{"formula": "Ag2 Cl9 Hg1 Rb3", "sg": "#164", "xc": "r2SCAN+rVV10", "N(E_F) [per eV per atom]": 0.21}
{"formula": "Zr3Ni6Si5", "sg": "Pmmn", "xc": "DFT-r2SCAN", "N(E_F) [per eV per atom]": 0.47}
{"formula": "Si1 Zr1", "sg": "#62", "xc": "DFT-r2SCAN", "N(E_F) [per eV per atom]": 0.28}
{"formula": "Ni1 O3 Tl1", "sg": "#62", "xc": "r2SCAN+U", "N(E_F) [per eV per atom]": 0.14}
{"formula": "CaLaFe2O6", "sg": "P21/m", "xc": "r2SCAN+U", "N(E_F) [per eV per atom]": 0.053}
{"formula": "Ag1 Ca1 Pd4", "sg": "#216", "xc": "DFT-r2SCAN", "N(E_F) [per eV per atom]": 0.59}
{"formula": "Si64 Zr1", "sg": "#215", "xc": "DFT-r2SCAN", "N(E_F) [per eV per atom]": 0.11}
{"formula": "Nb2 Pd1 Rh9", "sg": "#123", "xc": "DFT-r2SCAN", "N(E_F) [per eV per atom]": 0.77}
{"formula": "Ni1 Rh4 Sc5", "sg": "#123", "xc": "DFT-r2SCAN", "N(E_F) [per eV per atom]": 0.44}
{"formula": "Pd6 Ti1 Y1", "sg": "#123", "xc": "DFT-r2SCAN", "N(E_F) [per eV per atom]": 0.25}
{"formula": "Ba2Pt2Al", "sg": "C2/c", "xc": "DFT-r2SCAN", "N(E_F) [per eV per atom]": 0.25}
{"formula": "Rb3ScTh2Te6", "sg": "C2/m", "xc": "r2SCAN+rVV10", "N(E_F) [per eV per atom]": 0.58}